First-principles data

Task: estimate the r²SCAN on r²SCAN+rVV10 geometries result for a surface Mo atom (bonded to H and 10 Mo; 0.1 Å above the adsorbate-free surface's top heavy atom) beside intact adsorbed acetylacetone (enol) on bare Mo(110) (coverage 0.89 per nm²).
Answer: initial-state Bader charge of Mo (no core hole) 0.08 e and QTAIM charge of Mo in the presence of the core hole, including the hole's charge -0.35 e